Calculated properties

formula  case  theory  remark  result
clean AlN(11-20)  reaction Ga(C2H5)3(g) → Ga(C2H5)2* + C2H5* (dissociative adsorption; Ga(C2H5)2 goes to the N atom and C2H5 to the Al atom) at two bonded surface atoms (bare Al and bare N), 1.07 nm² cell  r2SCAN+rVV10  -  change in zero-point energy from the adsorbed initial state to the transition state -0.05 eV; ZPE(TS) − ZPE(separated reactants) -0.01 eV; ZPE contribution to the adsorption energy of the intact reactant 0.04 eV; zero-point correction to the reaction energy from the separated reactants to the product 0.00 eV
H-covered Ge(111) with one adatom bound to each topmost Ge  etch step (*Ge)GeH2F → *GeF + GeH2(g) (GeH2 leaving), 1.25 nm² cell  r2SCAN+rVV10  the saddle covers only part of the step  zero-point vibrational energy correction to the barrier -0.06 eV
otherwise bare Si(001)-(2×1)  reaction F* + H* → HF(g) (recombinative desorption) at facing atoms of two dimer rows (Si-F and Si-H), 2.36 nm² cell  r2SCAN+rVV10  -  ZPE contribution to the activation energy -0.14 eV